Simulation summary

Ca3Cu2Ga4 (space group No. 12) was studied in r²SCAN, where its hyperbolic spectral bandwidth Δ(ħω) equals 0.00 eV and its average interband ε₂ between 800 and 2500 nm equals 34.
Within r²SCAN, Ag2VF7 (space group No. 15) is found to have an electron occupation of the 4d subshell per silver atom of 9.8, an Ag 4d-band center vs. VBM (occupied states) of -1.53 eV, an electron occupation of the 3d subshell per vanadium atom of 2.6, a V 3d-band center vs. VBM (occupied states) of -6.41 eV, an electron occupation of the 2p subshell per fluorine atom of 5.5 and a F 2p-band center vs. VBM (occupied states) of -4.74 eV.
Within r²SCAN+rVV10, K2Li2PaSe4 (space group No. 12) is found to have an absolute value of the spin moment μS at the Pa site (SOC included) of 0.89 μ_B.
Within r²SCAN, Hf3ZrO8 (space group No. 2) is found to have an electron effective mass mn* (density of states) of 2.2 mₑ, an effective conduction band density of states (300 K) of 8.4e+19 per cm³, an energy separation between the two lowest conduction bands of 0.27 eV, a mh of 2.5 mₑ, a density-of-states mass md* for holes of 3.8 mₑ and a VB effective density of states at room temperature of 1.9e+20 per cm³.
Ba3Sr8Ca3 (space group No. 12) was studied in r²SCAN, where its 5d-projected local density of states at the Fermi level per eV per barium atom equals 0.89, its 4d-projected local density of states at the Fermi level per eV per strontium atom equals 0.68 and its 3d-projected local density of states at the Fermi level per eV per calcium atom equals 0.51.
Within r²SCAN, Ca2In2Ga (space group C2/m) is found to have an unscreened free-carrier plasma energy ħω_p of 3.13 eV, a lowest bare plasma energy over all polarisations of 2.05 eV, a first (lowest) plasmon energy of 11.70 eV, a solar absorptance at zero transmittance of 43 %, a T_lum (film thickness 10 nm) of 19 % and a hyperbolic spectral bandwidth Δ(ħω) of 0.06 eV.
Within HSE, Ba2VF8 (space group No. 12) is found to have a maximum absolute site-projected moment within V spheres of 0.78 μ_B.
Within r²SCAN+rVV10, NaPtCl5 (space group C2/c) is found to have an electron occupation of the 5d subshell per platinum atom of 8.0, a Pt 5d-band center vs. VBM (occupied states) of -4.11 eV, an electron occupation of the 3p subshell per chlorine atom of 5.4 and a Cl 3p-band center vs. VBM (occupied states) of -2.46 eV.
Within r²SCAN, Pd5Zn2P (space group No. 55) is found to have an electron occupation of the 4d subshell per palladium atom of 9.4, a Pd 4d-band center vs. EF (occupied states) of -3.40 eV, an electron occupation of the 3d subshell per zinc atom of 10, a Zn 3d-band center vs. EF (occupied states) of -7.47 eV, an electron occupation of the 3p subshell per phosphorus atom of 3.5 and a P 3p-band center vs. EF (occupied states) of -5.29 eV.
Within r²SCAN, Ni3Cu (space group No. 65) is found to have an absorptive part of the interband relative permittivity at 0.5 eV of 67, an absorptive part of the interband relative permittivity at 0.75 eV of 37, an absorptive part of the interband relative permittivity at 1 eV of 33, an absorptive part of the interband relative permittivity at 1.25 eV of 27, an absorptive part of the interband relative permittivity at 1.5 eV of 21 and an absorptive part of the interband relative permittivity at 2 eV of 16.
SrHgPb (space group No. 186) was studied in r²SCAN (remark: metallic, and in good metals electrons carry most of the heat), where its Pugh's ratio B/G equals 1.69, its speed of sound (longitudinal) equals 2.76 km s⁻¹, its transverse speed of sound equals 1.59 km s⁻¹, its mean sound speed equals 1.76 km s⁻¹, its T_Debye equals 168 K and its theoretical minimum κL equals 0.34 W/(m K).
Within r²SCAN, Y4Pd2O (space group No. 139) is found to have an average Y Bader charge of 1.58 e, an average Pd Bader charge of -2.39 e and an average O Bader charge of -1.55 e.
La2ZrIr4Ge3 (space group P-4m2) was studied in r²SCAN, where its average volume of lanthanum atoms by Bader partitioning equals 20.5 Å3, its average volume of zirconium atoms by Bader partitioning equals 14.1 Å3, its average volume of iridium atoms by Bader partitioning equals 23.0 Å3 and its average volume of germanium atoms by Bader partitioning equals 15.8 Å3.
CdI (space group No. 164) was studied in r²SCAN+rVV10 shifted to the HSE06 gap, where its index of refraction at 589 nm for light polarized perpendicular to the c-axis equals 2.44 and its index of refraction for c-polarized light (589 nm) equals 2.75.
K4PuO6 (space group R-3c) was studied in r²SCAN, where its electric field gradient Vzz at O equals 6.46 ×10²¹ V/m², its quadrupole asymmetry parameter for oxygen equals 0.02, its O quadrupolar coupling constant CQ (absolute value) equals 4.00 MHz and its highest nuclear quadrupole resonance frequency of oxygen equals 1.20 MHz.
Within r²SCAN+rVV10, Y4Sb3Te (space group No. 221) is found to have a volume-normalized absorption cross section of a small nanosphere in water (400–700 nm) of 11 μm²/μm³ and a volume-normalized absorption cross section of a small nanosphere in water (700–1350 nm) of 7.0 μm²/μm³.
Within r²SCAN+rVV10, SrGa2Se2S2 (space group No. 66) is found to have an enthalpy of formation of -1.30 eV per atom.
LaPtAuGa2 (space group No. 129) was studied in r²SCAN, where its electron occupation of the 5d subshell per gold atom equals 9.5, its Au 5d-band center vs. EF (occupied states) equals -5.35 eV, its electron occupation of the 4s subshell per gallium atom equals 1.2, its Ga 4s-band center vs. EF (occupied states) equals -6.73 eV, its electron occupation of the 4p subshell per gallium atom equals 2.2 and its Ga 4p-band center vs. EF (occupied states) equals -3.22 eV.
Within r²SCAN, SrAuZn3 (space group I4mm) is found to have an enthalpy of formation of -0.41 eV per atom.
Within r²SCAN, CsClF6 (space group R-3m) is found to have a linear pressure coefficient of Eg of -90.7 meV/GPa, a calculated ∂Eg/∂(ln V) of 1.19 eV, a calculated hydrostatic deformation potential of the lowest direct gap (dE/d ln V) of 0.57 eV and a hydrostatic bulk modulus of 13.2 GPa.
Within r²SCAN shifted to the HSE06 gap, CaBi2(O2)(PO4)2 (space group No. 43) is found to have a static index of refraction (electronic only) of 1.91, an ion-clamped dielectric constant of 3.64, an optical constant n at 589 nm of 1.97, a Δn (long-wavelength limit) of 0.056, a birefringence Δn at 589 nm of 0.087 and an Abbe coefficient of 17.
C5H8N2 (space group No. 14) was studied in r²SCAN+rVV10 shifted to the HSE06 gap, where its static index of refraction (electronic only) equals 1.66, its ion-clamped dielectric constant equals 2.75, its optical constant n at 589 nm equals 1.68, its Δn (long-wavelength limit) equals 0.191, its birefringence Δn at 589 nm equals 0.207 and its Abbe coefficient equals 38.
Within r²SCAN, Li2GaAlSe4 (space group I-4) is found to have an effective mass of electrons of 0.35 mₑ.
ZnSc6S5 (space group No. 12) was studied in r²SCAN (remark: metallic, and in good metals electrons carry most of the heat), where its Pugh's ratio B/G equals 1.55, its speed of sound (longitudinal) equals 6.84 km s⁻¹, its transverse speed of sound equals 4.03 km s⁻¹, its mean sound speed equals 4.47 km s⁻¹, its T_Debye equals 507 K and its theoretical minimum κL equals 1.2 W/(m K).
Pt7ZnSi2 (space group No. 139) was studied in r²SCAN, where its electron occupation of the 5d subshell per platinum atom equals 9.1, its Pt 5d-band center vs. EF (occupied states) equals -3.63 eV, its electron occupation of the 3d subshell per zinc atom equals 10, its Zn 3d-band center vs. EF (occupied states) equals -7.03 eV, its electron occupation of the 3p subshell per silicon atom equals 2.8 and its Si 3p-band center vs. EF (occupied states) equals -5.48 eV.
Within r²SCAN, CrPd12Te3 (space group P4/mmm) is found to have a calculated band gap Eg of 0.00 eV.
Within r²SCAN, GdNi2GeSi (space group No. 107) is found to have an electron occupation of the 4s subshell per germanium atom of 1.4, a Ge 4s-band center vs. EF (occupied states) of -9.36 eV, an electron occupation of the 4p subshell per germanium atom of 3.1, a Ge 4p-band center vs. EF (occupied states) of -3.50 eV, an electron occupation of the 3p subshell per silicon atom of 3.0 and a Si 3p-band center vs. EF (occupied states) of -3.62 eV.
Ir3PtAl4 (space group No. 123) was studied in r²SCAN, where its calculated band gap Eg equals 0.00 eV.
Nb6PtGe (space group No. 200) was studied in r²SCAN, where its net magnetic moment μ equals 0.18 μB per atom.
AgGeTe3 (space group Cc) was studied in r²SCAN+SOC, where its valence-band spin splitting equals 10 meV, its valence-band spin-splitting strength αv equals 0.24 eV Å and its spin-orbit-induced spin splitting in the conduction band equals 54 meV.
CuMg3O4 (space group No. 221) was studied in r²SCAN, where its L* (CIELAB colour) equals 49, its redness (a*) equals 41, its b* coordinate in CIELAB colour space equals 65 and its CIELAB chroma C* equals 76.
Ba4BiScTi4O15 (space group No. 65) was studied in r²SCAN, where its enthalpy of formation equals -3.19 eV per atom.